Simulation summary

CdMgSSe (Cm); HSE06; calculated direct band gap: 2.646 eV
BaCaIr2Ge6 (Amm2), at 6 GPa; PBEsol; atomic volume: 18.9 Å³ per atom
vanadium(IV) sulfide (P6_3mc, No. 186); HSE06 (remark: not the ground state; doubtful); calculated energy band gap: 0.00 eV
SnLa4Se2S (I4/mmm, No. 139); HSE06; calculated energy band gap: 0.00 eV
K4FrBr5 (Immm, No. 71); PET-MAD-S 1.6 (machine-learned potential); atomic volume: 39.7 Å³ per atom
GaIn5As2P4 (C2, No. 5); HSE06; atomic volume: 25.6 Å³ per atom
CdHgZn2Te4 (Cm), +1% uniaxial strain along [100]; HSE06; calculated direct band gap: 1.198 eV; ΔE vs. the undeformed cell: 0.616 meV atom⁻¹; longitudinal stress in uniaxial tension (+) or compression (−): 0.618 GPa
ilmenite-type magnesium metasilicate; PBEsol+D3(BJ); calculated energy band gap: 6.30 eV [experiment: MgSiO3 (enstatite, Pbca): band gap 8.8 eV (300 K, normal-incidence specular reflectance)]
Au2NaRbSeS (Amm2, No. 38); HSE06; atomic volume: 30.5 Å³ per atom
Zn3PbSSe3 (P3m1, No. 156), at the lattice parameters of CdZn3SSe3; HSE06; calculated direct band gap: 2.138 eV
MgCaBaTe3 (Cmcm, No. 63), biaxial ε∥ = -1.5%, (100) plane; r2SCAN; longest Ba bond length in the first coordination shell: 3.584 Å; out-of-plane strain normal to (100): 0.931 %
HgCd5Se3Te3 (P3m1, No. 156); HSE06 (remark: doubtful: it includes the strain energy of another functional's geometry); formation enthalpy: -0.59 eV per atom
Cs4Li4Te3S (I4mm); PBEsol; atomic volume: 31.8 Å³ per atom
BaPdTe (P-6m2); HSE06 (remark: doubtful: it includes the strain energy of another functional's geometry); formation enthalpy: -1.46 eV per atom
barium lutetium tantalate (Fm-3m, No. 225); PBEsol; lowest ω_opt(Γ) (< 0 if imaginary): -71.76 cm-1
KCuO (Cmcm); HSE06; calculated energy band gap: 2.56 eV